First-principles data

| formula | case | theory | remark | result |
|---|---|---|---|---|
| OH-terminated amorphous HfO2 (6.7 OH nm⁻²) | tetrakis(dimethylamido)hafnium adsorbed on a full inhibitor layer of butanoic acid (bound by nPrCOOH + OH* → C4H7O2* + H2O; 5.0 per nm²), less one molecule per cell,, 1.19 nm² supercell, gas pressure 10 Pa | transition-state theory on ωB97M-V//r2SCAN+rVV10 | not checked against measurements; one patch of a glass that a learned potential made; with estimated vibrations | log10 θ_mol,eq (fractional, non-reactive) at 250 °C -6.5 |
| bare TiN(100) | tricarbonyl(trimethylenemethane)ruthenium adsorbed on a full inhibitor layer of diethyl disulfide (bound by Et2S2 → 2 C2H5S*; 2.8 per nm²), 1.78 nm² cell, gas at 10 Pa | transition-state theory on optB88-vdW//r2SCAN+rVV10 | not checked against measurements; its electronic state is in doubt; with estimated vibrations | log10 θ_mol,eq (fractional, non-reactive) at 250 °C -8.6 |
| OH-terminated amorphous Al2O3 (7.2 OH nm⁻²) | MoCl5 adsorbed on a full inhibitor layer of (dimethylamino)dimethyl(3,3,3-trifluoropropyl)silane (bound by SiMe2(C2H4CF3)(NMe2) + H* → SiC5H10F3* + C2H7N; 1.8 per nm²), 1.11 nm² supercell, gas pressure 10 Pa | transition-state theory on HSE06-D3(BJ)//r2SCAN+rVV10 | not checked against measurements; one patch of a glass that a learned potential made; the slab has a lower form; with estimated vibrations | log10 θ_mol,eq (fractional, non-reactive) at 400 °C -9.0 |
| OH-terminated amorphous SiO2 (4.1 OH nm⁻²) | bis(1-dimethylamino-2-propoxo)copper adsorbed, 1.45 nm² supercell, gas pressure 10 Pa | transition-state theory on optB88-vdW//r2SCAN+rVV10 | not checked against measurements; one patch of a glass that a learned potential made; the slab has a lower form | log10 θ_mol,eq (fractional, non-reactive) at 250 °C 0.0 |
| clean tungsten (110) surface | tetrakis(dimethylamido)molybdenum adsorbed on a full inhibitor layer of aniline (bound by aniline → C6H6N* + ½ H2; 2.7 per nm²), less one molecule per cell,, 1.48 nm² supercell, gas pressure 10 Pa | transition-state theory on rev-vdW-DF2//r2SCAN+rVV10 | not checked against measurements; its electronic state is in doubt; with estimated vibrations | log10 θ_mol,eq (fractional, non-reactive) at 250 °C -7.6 |
| rutile SnO2(110), hydroxylated (terminal OH: 4.7 nm⁻², bridging OH: 4.7 nm⁻²) | bis(ethylcyclopentadienyl)ruthenium adsorbed on a full inhibitor layer of (dimethylamino)trimethylsilane (bound by SiMe3(NMe2) + H* → SiC3H9* + C2H7N; 2.3 per nm²), 1.29 nm² supercell, gas pressure 10 Pa | transition-state theory on HSE06-D3(BJ)//r2SCAN+rVV10 | not checked against measurements; sensitive to the slab's thickness; with estimated vibrations | log10 θ_mol,eq (fractional, non-reactive) at 250 °C -9.8 |
| amorphous Si3N4 with 4.3 F and 4.3 NH per nm² | bis(ethylbenzene)molybdenum adsorbed, 1.16 nm² cell, gas at 10 Pa | transition-state theory on HSE06-D3(BJ)//r2SCAN+rVV10 | not checked against measurements; a structure isn't fully relaxed; crowded by its periodic images; one patch of a glass that a learned potential made; the slab has a lower form | log10 θ_mol,eq (fractional, non-reactive) at 250 °C -4.2 |
| Si0.5Ge0.5(100) with Si-OH and Ge-H on every dimer, zigzagging between the two sides of the row | bis(ethylcyclopentadienyl)ruthenium adsorbed on a full inhibitor layer of (dimethylamino)trimethylsilane (bound by SiMe3(NMe2) + H* → SiC3H9* + C2H7N; 3.3 per nm²), 1.22 nm² supercell, gas pressure 10 Pa | transition-state theory on optB88-vdW//r2SCAN+rVV10 | not checked against measurements; one random arrangement of the alloy; with estimated vibrations | log10 θ_mol,eq (fractional, non-reactive) at 250 °C -7.9 |
| clean ruthenium (0001) surface | (cyclopentadienyl)tris(dimethylamido)hafnium adsorbed on a full inhibitor layer of octylphosphonic acid (bound by OctPO3H2 → PC8H18O3* + ½ H2; 5.7 per nm²), 1.57 nm² supercell, gas pressure 10 Pa | transition-state theory on rev-vdW-DF2//r2SCAN+rVV10 | not checked against measurements; with estimated vibrations | log10 θ_mol,eq (fractional, non-reactive) at 250 °C -12.0 |
| Si(100) (2×1) reconstructed surface with every dimer atom capped by one Cl | (1-ethyl-1,4-cyclohexadiene)(ethylbenzene)ruthenium adsorbed, 1.18 nm² supercell, gas pressure 10 Pa | transition-state theory on optB88-vdW//r2SCAN+rVV10 | not checked against measurements; an electron probably moves on adsorption; crowded by its periodic images | log10 θ_mol,eq (fractional, non-reactive) at 250 °C -5.7 |
| amorphous MoO3 surface bearing 4.1 OH groups per square nanometer, a model of the native oxide on Mo metal | bis(ethylcyclopentadienyl)ruthenium adsorbed on a full inhibitor layer of ethanol (bound by EtOH + OH* → C2H5O* + H2O; 3.4 per nm²), 1.46 nm² supercell, gas pressure 10 Pa | transition-state theory on r2SCAN+rVV10 | not checked against measurements; its electronic state is in doubt; one patch of a glass that a learned potential made; with estimated vibrations | log10 θ_mol,eq (fractional, non-reactive) at 250 °C -5.0 |
| bare Cu(100) | tricarbonyl(trimethylenemethane)ruthenium adsorbed on a full inhibitor layer of aniline (bound by aniline → C6H6N* + ½ H2; 3.9 per nm²), 1.01 nm² cell, gas at 10 Pa | transition-state theory on rev-vdW-DF2//r2SCAN+rVV10 | not checked against measurements; with estimated vibrations | log10 θ_mol,eq (fractional, non-reactive) at 250 °C -9.5 |
| amorphous RuO2 film on Ru(0001) bearing 3.8 OH/nm² (model of the native oxide on Ru) | H2O adsorbed on a full inhibitor layer of acetylacetone (enol) (bound by Hacac + OH* → C5H7O2* + H2O; 2.5 per nm²), 1.57 nm² supercell, gas pressure 10 Pa | transition-state theory on r2SCAN+rVV10 | this method missed its lab check on layers' densities and losses; one patch of a glass that a learned potential made | log10 θ_mol,eq (fractional, non-reactive) at 250 °C -1.1 |
| bare WC(0001), ending in W | MoF6 adsorbed, 0.88 nm² cell, gas at 10 Pa | transition-state theory on r2SCAN+rVV10 | not checked against measurements | log10 θ_mol,eq (fractional, non-reactive) at 250 °C 0.0 |
| wurtzite CoO(0001) with 5.7 bridging OH per nm² (a model of cobalt's native oxide), carrying the product of O-H* + Mo(NtBu)2(NMe2)2 → O-Mo(NtBu)2(NMe2)* + HNMe2 | H2 adsorbed, 1.40 nm² supercell, gas pressure 10 Pa | transition-state theory on HSE06-D3(BJ)//r2SCAN+rVV10 | not checked against measurements; the reference surface relaxed to a lower form | log10 θ_mol,eq (fractional, non-reactive) at 250 °C -7.2 |
| clean cobalt (0001) surface | bis(cyclopentadienyl)cobalt adsorbed on a full inhibitor layer of acetic acid (bound by AcOH → C2H3O2* + ½ H2; 6.8 per nm²), less one molecule per cell,, 1.47 nm² supercell, gas pressure 10 Pa | transition-state theory on optB88-vdW//r2SCAN+rVV10 | not checked against measurements; its electronic state is in doubt; the inhibitors move aside, over an unknown barrier; with estimated vibrations | log10 θ_mol,eq (fractional, non-reactive) at 250 °C -4.6 |
| bare Rh(111) | MoO2Cl2 adsorbed, 0.99 nm² cell, gas at 10 Pa | transition-state theory on optB88-vdW//r2SCAN+rVV10 | not checked against measurements; its electronic state is in doubt; r2SCAN+rVV10's magnetism here may be an artefact | log10 θ_mol,eq (fractional, non-reactive) at 250 °C 0.0 |
| adsorbate-free (111) surface of CoSi2 whose outermost trilayer is Si-Co-Si | MoCl5 adsorbed on a full inhibitor layer of butanethiol (bound by BuSH → C4H9S* + H*; 3.6 per nm²), 1.10 nm² supercell, gas pressure 10 Pa | transition-state theory on rev-vdW-DF2//r2SCAN+rVV10 | not checked against measurements; each molecule is taken to wait as the bound ion; the adsorbed precursor is ionized, so this holds only at about one per cell; with estimated vibrations | log10 θ_mol,eq (fractional, non-reactive) at 400 °C -2.7 |